## tetragonal Bi3 O2 S3 (I4/mmm)
r²SCAN+D4 results
formation enthalpy: -0.83 eV per atom

## monoclinic Fe1 O4 Sr1 (P2<sub>1</sub>/c)
r²SCANh results
formation enthalpy: -1.75 eV per atom

## trigonal Cu2 K1 Na2 Ni4 Sn6 Zr5 (P3m1)
r²SCAN+rVV10 results
formation enthalpy: -0.52 eV per atom

## cubic C1 Co2 Ta4 (Fd-3m)
r2SCAN results
formation enthalpy: -0.40 eV per atom

## orthorhombic Cu1 I1 (Pnma)
r2SCAN results
formation enthalpy: -0.18 eV per atom
measured: Cu1 I1 (F-43m): formation enthalpy -0.352 eV/atom (298.15 K)

## TiRh3Ga2 (P4/nmm)
r²SCAN-L results
formation enthalpy: -0.79 eV per atom

## hexagonal Hf3 N6 Ti2 (P6<sub>3</sub>/mmc)
r2SCAN results
formation enthalpy: -1.79 eV per atom

## tetragonal Cu17 Ge7 Hg7 P1 S32 (P-42m)
r²SCANh results
formation enthalpy: -0.41 eV per atom

## orthorhombic La1 N1 O2 Ti1 (I2<sub>1</sub>2<sub>1</sub>2<sub>1</sub>)
r2SCAN results
formation enthalpy: -2.99 eV per atom

## Na3Sb3O6(AsO4)2 (P21/c)
r2SCAN results
formation enthalpy: -1.65 eV per atom

## cubic Cl6 Cs2 In1 Na1 (Fm-3m)
r²SCAN+rVV10 results
formation enthalpy: -2.05 eV per atom

## triclinic As7 Cs7 S14 Se1 Si1 (P1)
r²SCAN+rVV10 results
formation enthalpy: -0.79 eV per atom

## orthorhombic Pd2 Pt1 S1 (Cmcm)
r2SCAN results
formation enthalpy: -0.24 eV per atom

## cubic Cr1 Cs2 F6 In1 (Fm-3m)
r2SCAN results
formation enthalpy: -2.88 eV per atom

## Sc4MoSnB8Sb (P3m1)
r2SCAN results
formation enthalpy: -0.69 eV per atom

## monoclinic Hf1 N6 Re2 (C2/c)
r²SCAN+rVV10 results
formation enthalpy: -0.37 eV per atom